Simulation summary

When conversion of one WF6(g) with 6 Zn(C2H5)2(g) to W(s), releasing 6 Zn(C2H5)F(g), 6 C2H4(g) and 3 H2(g) is calculated with CCSD(T) with measured sublimation enthalpies, the reaction enthalpy at 298 K is 3.73 eV.

When the reaction Ru(Me-amd)2(CO)2(g) → Ru(s) + 2 CH3CHNCH3(g) + CH2NH(g) + HCN(g) + 2 CO(g) (Me-amd: N,N'-dimethylacetamidinate) is calculated with CCSD(T) with measured sublimation enthalpies, the reaction enthalpy at 298 K is 3.39 eV.

We ran ωB97M-V with measured sublimation enthalpies on the reaction Ni(EtCp)2(g) + 5 CH3CH(CH3)OH(g) → Ni(s) + 5 CH3C(CH3)O(g) + 7 C2H4(g) (remark: this method missed its lab check) and found that its reaction enthalpy at 298 K is 4.48 eV.

When the reaction Sc(acac)3(g) + 1/2 Si2H6(g) → ScSi(s) + 9/4 CH3C(O)CHCCH2(g) + 15/4 CO(g) + 21/4 H2(g) (acac: acetylacetonate) is calculated with ωB97M-V with measured sublimation enthalpies and rev-vdW-DF2's formation energy of the solid (remark: this method missed its lab check), the reaction enthalpy at 298 K is 12.72 eV.